Calculated properties

Within DFT (r2SCAN), ZrAlGe (Cmcm) is found to have an imaginary part of the interband dielectric function at 0.5 eV of 35, an imaginary part of the interband dielectric function at 0.75 eV of 20, an imaginary part of the interband dielectric function at 1 eV of 18, an imaginary part of the interband dielectric function at 1.25 eV of 20, an imaginary part of the interband dielectric function at 1.5 eV of 21 and an imaginary part of the interband dielectric function at 2 eV of 22.